First-principles data

According to r²SCAN+rVV10, Cl8 Mn3 Na1 (space group C2/m) (remark: without scattering by electrons or spins) has a lattice thermal conductivity along the a axis at 300 K from the Boltzmann transport equation with r2SCAN of 1.48 W/(m K), a b-axis lattice thermal conductivity at 300 K from the Boltzmann transport equation with r2SCAN of 2.23 W/(m K), a c-axis lattice thermal conductivity at 300 K from the Boltzmann transport equation with r2SCAN of 0.96 W/(m K), an isotopically pure average lattice thermal conductivity at 300 K (r2SCAN, BTE) of 1.45 W/(m K) and a lattice contribution to the thermal conductivity at 300 K, maximized over direction (Boltzmann equation, r2SCAN functional) of 2.23 W/(m K).

At the Boltzmann equation in r²SCAN, with O's mass set to 79 level, O1 Se4 Zn5 (space group I-4m2) (temperature: 300, mass of: O, mass: 79.0) shows an orientation-averaged phonon thermal conductivity at 300 K from the Boltzmann transport equation using r²SCAN and a modified mass for one element of 4.53 W/(m K), a maximum directional κ_L at 300 K from the r2SCAN phonon Boltzmann transport equation with one element's mass modified of 4.95 W/(m K), a minimum over directions of the lattice thermal conductivity κ_l at 300 K from r2SCAN Boltzmann transport with mass substitution on one element of 3.70 W/(m K), a r2SCAN-BTE phonon thermal conductivity anisotropy factor (highest/lowest direction) at 300 K after changing the atomic mass of one element of 1.34, a direction-averaged κ_L at 300 K without isotope scattering (r2SCAN phonon BTE, modified atomic mass for one element) of 4.59 W/(m K) and an average frequency-normalised phonon broadening at 300 K from Boltzmann transport in r2SCAN with a modified mass for one element of 2.96 %.

At the DFT (r2SCAN) level, a CaFe2O4-type BaGd2O4(001) slab shows a surface energy of 0.85 J/m^2.

According to DFT (r2SCAN), Ba3 O7 Sn2 (space group I4/mmm) (gap: own, wavelength: 589, thickness: 500) has a theoretical energy of the absorption threshold above the fundamental gap of 0.37 eV, a theoretical Kane energy at the minimum direct band gap of 0.00 eV, a refractive index n (λ = 589 nm) of 2.01 and a birefringence Δn at 589 nm of 0.025.

According to DFT (r2SCAN), Cu2 Er1 Ga2 (space group P4/nmm) has a theoretical density of 8.75 g/cm³, a ΔE vs. competing phases of 8 meV/atom and a DOS at E_F of 0.44 per eV per atom.

According to r²SCAN+rVV10, F6 Ga2 H2 Mg1 (space group P-3m1) has a heat of formation of -2.40 eV per atom.

At the DFT (r2SCAN) level, a B4 Y1 Zr1(10-13) slab (space group P6/mmm) shows a surface energy of 2.61 J/m^2.

According to r²SCAN+U, F2 Fe1 O4 P1 Sr1 (space group P21/c) has a theoretical minimum direct band gap of 2.50 eV.

At the DFT (r2SCAN) level, TaWCo6 (space group P-6m2) shows a compression modulus of 230 GPa.

According to Meep, on r²SCAN+rVV10, Bi2 In5 Te1 (space group I4/mcm) has a wire-grid extinction ratio (ER) at λ = 193 nm of 4.1 dB and a wire-grid polarizer transmittance at 193 nm of 27 %.

At the DFT (r2SCAN) level, K1 O6 Se2 Y1 (space group Pnma) shows a theoretical density of 3.78 g/cm³, a ΔE vs. competing phases of -34 meV/atom and an atomization energy per atom of 4.65 eV per atom. In the lab, it shows a density of 3.831 g/cm³ (calculated from X-ray cell).

According to r²SCAN, from the optical spectrum, Ta3W5 (space group Im-3m) has a conduction-electron plasma energy of 7.30 eV.